DFT results

Si(110) with H termination away from the reaction site, reaction AsH2C(CH3)3(g) → AsHC(CH3)3* + H* (dissociative adsorption) at two top atoms that surface each other across a trough (bare Si and bare Si), in-plane supercell area 1.25 nm²; HSE06-D3(BJ)//r²SCAN+rVV10 (remark: not checked against measurements); ΔE_rxn from the separated reactants to the product: -2.85 eV